[DFT-r2SCAN] orthorhombic VGd3O7 (C2221, no. 20): distance to the next valence band of its spin = 0.08 eV
[DFT-r2SCAN] orthorhombic AuAgF3 (Pmmn, no. 59): distance to the next valence band of its spin = 0.00 eV
[r²SCAN+U] triclinic Ni3OF5 (P1, no. 1): distance to the next valence band of its spin = 0.06 eV
[DFT-r2SCAN] monoclinic NpBiBa2O6 (C2/m, no. 12): distance to the next valence band of its spin = 0.43 eV
[r²SCAN+rVV10] monoclinic NpLi2K2Se4 (C2/m, no. 12): distance to the next valence band of its spin = 0.08 eV
[DFT-r2SCAN] hexagonal OsBa3N3 (P63/m, no. 176): distance to the next valence band of its spin = 0.00 eV
[r²SCAN+rVV10] K2USb2S6 (C2/m): distance to the next valence band of its spin = 0.00 eV
[DFT-r2SCAN] Mg2CdIO6 (R3): distance to the next valence band of its spin = 1.59 eV